A Zn atom (bonded to 4 O at 1.95 to 2.08 Å) in amorphous InGaZnO4 of low density (5.24 g/cm³) (defect-free, quenched sample 1) was studied in HSE06 on r²SCAN geometries (remark: such values missed their lab check; a learned potential made the glass), where its quadrupole coupling C_Q of ⁶⁷Zn equals -20.4 MHz.
A Zn atom (neighbours O at 1.93, 2.12 and 2.18 Å; H at 1.56 Å; nearest metal Ga at 3.01 Å; 1.56 Å from the defect) at interstitial H (charge -1; as H on metal; nearest metals Zn at 1.6 Å, Ga at 2.6 Å, Ga at 2.7 Å, Ga at 3.1 Å and Ga at 3.1 Å) in amorphous 2:3:1 indium-gallium-zinc oxide was studied in r²SCAN (remark: such values missed their lab check; a learned potential made the glass; usually not the lowest form at this charge), where its quadrupole coupling C_Q of ⁶⁷Zn equals -41.4 MHz and its field-gradient asymmetry η equals 0.42.
A Zn atom (bonded to 5 O; to 4 O without the defect; 2.62 Å from the defect) at interstitial H (charge -1; as a hydroxyl; nearest metals Ga at 2.3 Å, Ga at 2.4 Å, Zn at 2.6 Å, Zn at 2.6 Å and Zn at 2.6 Å) in amorphous 2:1:1 indium-gallium-zinc oxide was studied in LAK on r²SCAN geometries (remark: such values missed their lab check; a learned potential made the glass; it may ionize in a larger cell; metals trap two of the electrons, and in HSE06 such forms are almost never as stable as charge +1), where its quadrupole coupling C_Q of ⁶⁷Zn equals 16.3 MHz.
Within LAK on r²SCAN geometries, a Zn atom (neighbours O at 1.93, 1.96, 2.16 and 2.30 Å; H at 1.65 Å; nearest metal Zn at 2.95 Å; 1.65 Å from the defect) at an O vacancy holding two H (charge +2; as one H on metal and a hydroxyl; the missing O was bonded to 1 In and 3 Zn; nearest metals Zn at 1.8 Å, In at 2.0 Å, Zn at 2.4 Å, Zn at 2.4 Å and In at 3.6 Å) in amorphous In-Ga-Zn oxide (In:Ga:Zn = 5:1:6) (remark: such values missed their lab check; a learned potential made the glass; includes a lasting rearrangement of the glass) is found to have a quadrupole coupling C_Q of ⁶⁷Zn of -21.5 MHz and a field-gradient asymmetry η of 0.31.
A Zn atom (neighbours O at 1.95, 2.00, 2.04 and 2.10 Å; nearest metal Zn at 2.79 Å; 2.59 Å from the defect) at interstitial H (charge +1; as a hydroxyl; nearest metals Zn at 2.4 Å, Zn at 2.6 Å, Zn at 2.6 Å, Zn at 2.6 Å and Zn at 2.7 Å) in amorphous In-Zn-O with In:Zn = 1:2 was studied in LAK on r²SCAN geometries (remark: such values missed their lab check; a learned potential made the glass; the structure isn't a minimum in HSE06; the sign means little, as η is near 1), where its quadrupole coupling C_Q of ⁶⁷Zn equals 18.9 MHz and its field-gradient asymmetry η equals 0.93.
A Zn atom (bonded to 4 O; 3.28 Å from the defect) at an O vacancy holding one H (charge -1; as H on metal; the missing O was bonded to 1 In and 2 Zn; nearest metals Zn at 1.9 Å, Zn at 2.3 Å, Zn at 2.9 Å, In at 2.9 Å and Zn at 3.3 Å) in amorphous In-Ga-Zn oxide (In:Ga:Zn = 1:1:2) was studied in LAK on r²SCAN geometries (remark: such values missed their lab check; a learned potential made the glass; it may ionize in a larger cell; metals trap two of the electrons, and in HSE06 such forms are almost never as stable as charge +1; includes a lasting rearrangement of the glass), where its quadrupole coupling C_Q of ⁶⁷Zn equals 16.2 MHz.
Within r²SCAN with semicore states, a Zn atom (bonded to 4 O at 1.94 to 2.12 Å) in amorphous In-Ga-Zn oxide (In:Ga:Zn = 1:3:2) (defect-free, quenched sample 1) (remark: such values missed their lab check; a learned potential made the glass) is found to have a quadrupole coupling C_Q of ⁶⁷Zn of 27.9 MHz.
Within LAK on r²SCAN geometries, a Zn atom (bonded to 5 O at 1.94 to 2.46 Å) in amorphous 1:1:4 indium-gallium-zinc oxide (pristine, quenched model 4) (remark: such values missed their lab check; a learned potential made the glass) is found to have a quadrupole coupling C_Q of ⁶⁷Zn of -23.8 MHz.
Within LAK on r²SCAN geometries, a Zn atom (bonded to 4 O; 3.99 Å from the defect) at an O vacancy (charge 0; the missing O was bonded to 1 In, 1 Ga and 1 Zn; nearest metals Ga at 1.6 Å, Zn at 1.7 Å, In at 2.3 Å, In at 3.0 Å and Zn at 3.1 Å) in amorphous 4:2:3 indium-gallium-zinc oxide (remark: such values missed their lab check; a learned potential made the glass) is found to have a quadrupole coupling C_Q of ⁶⁷Zn of 15.9 MHz.